Simulation summary

DFT (r2SCAN) gives Al3Ga4N4As3 in Imm2 an E_form of -0.5 eV per atom.